DFT results

compound	space group	functional	lowest zone-center optical phonon frequency (negative if imaginary) [cm^-1]
lutetium(III) oxide	No. 206	PBEsol	80.18